Simulation summary

Task: estimate the LAK on r²SCAN geometries result for a Ga atom (bonded to 4 O; to 5 O without the defect; 2.30 Å from the defect) at an O vacancy (charge +2; the missing O was bonded to 1 In, 1 Ga and 1 Zn; nearest metals Ga at 2.3 Å, In at 2.5 Å, Zn at 2.7 Å, Ga at 2.7 Å and Ga at 3.2 Å) in amorphous InGaZnO4 (remark: such values missed their lab check; a learned potential made the glass).
Answer: nuclear quadrupole coupling constant C_Q of ⁷¹Ga 15.7 MHz